Compound, Space group, System, Theory, Remark, Result
Ga3Al2As4Sb, R3m, +2.4% biaxial strain in the (0001) plane, GFN1-xTB (tight binding), -, "energy relative to the unstrained cell 9.607 meV/atom; mean in-plane stress, positive in tension 2.579 GPa"
Bi2VCr, #164, -0.8% biaxial strain parallel to (0001), SevenNet-0 (machine-learned potential), doubtful: it relaxed to a cell whose proportions differ from the given one's by over 8%, "energy relative to the unstrained cell 0.521 meV/atom; mean in-plane stress, positive in tension -0.437 GPa"
Cs2PtCl6, Fm-3m, -1.5% uniaxial strain along [001], SevenNet-l3i5 (machine-learned potential), -, "energy relative to the unstrained cell 0.204 meV/atom; uniaxial stress, positive in tension -0.132 GPa"
Al2YLaO6, #123, +1.5% biaxial strain parallel to (001), PW91, -, "energy relative to the unstrained cell 5.174 meV/atom; mean in-plane stress, positive in tension 5.382 GPa"
V2WNbO8, #10, +1% [100] uniaxial strain, PET-OMat-S (machine-learned potential), doubtful: it relaxed to a cell whose proportions differ from the given one's by over 8%, "energy relative to the unstrained cell 0.460 meV/atom; uniaxial stress, positive in tension 1.286 GPa"
MgS, P63mc, +2.4% biaxial strain in the (0001) plane, LDA, -, "energy relative to the unstrained cell 7.556 meV/atom; mean in-plane stress, positive in tension 2.261 GPa"
alpha-AlNaO2, -, +0.5% [1-100] uniaxial strain, PBEsol, -, "energy relative to the unstrained cell 0.225 meV/atom; uniaxial stress, positive in tension 1.484 GPa"
GaAl2PAs2, Cm, -2.25% biaxial strain in the (001) plane, GFN1-xTB (tight binding), -, "energy relative to the unstrained cell 7.991 meV/atom; mean in-plane stress, positive in tension -2.638 GPa"
AlGa2InAs4, #115, "-3.6% strain along [100], no Poisson relaxation", PW91, -, "energy relative to the unstrained cell 12.55 meV/atom; uniaxial stress, positive in tension -4.520 GPa"
Ge2Sb4SeTe7, #8, -0.8% [010] uniaxial strain, rVV10, -, "energy relative to the unstrained cell 0.328 meV/atom; uniaxial stress, positive in tension -0.412 GPa"
Al2IrTa, #119, "+2.4% strain along [110], no Poisson relaxation", MACE-MPA-0 (machine-learned potential), -, "energy relative to the unstrained cell 8.670 meV/atom; uniaxial stress, positive in tension 7.222 GPa"
Na2H4NiSe2O10, #2, -2% biaxial strain parallel to (100), MACE-MPA-0 (machine-learned potential), -, "energy relative to the unstrained cell 2.364 meV/atom; mean in-plane stress, positive in tension -1.700 GPa"
TiZrPb2O6, #38, -0.75% biaxial strain parallel to (001), MACE-MPA-0 (machine-learned potential), -, "energy relative to the unstrained cell 0.533 meV/atom; mean in-plane stress, positive in tension -0.782 GPa"
Hf4CN3, #12, "(001) plane strained biaxially by +3%, remaining dimensions unchanged", PBE, doubtful, energy relative to the unstrained cell 38.68 meV/atom
AuCuSn2, P-3m1, +3% biaxial strain in the (0001) plane, PET-OMat-S (machine-learned potential), -, "energy relative to the unstrained cell 14.13 meV/atom; mean in-plane stress, positive in tension 3.416 GPa"
ZrGeSi2O8, #10, -2% biaxial strain parallel to (100), PET-OMat-S (machine-learned potential), -, "energy relative to the unstrained cell 9.795 meV/atom; mean in-plane stress, positive in tension -8.338 GPa"